orthorhombic ordered W₀.₅Mo₀.₅ (Cmmm), (010) surface plane, t_film = 4.5 Å / r2SCAN / work function: 4.5 eV
NiCuAl2 (Imm2), (100) surface, 4.1 Å film / PBE / work function: 4.6 eV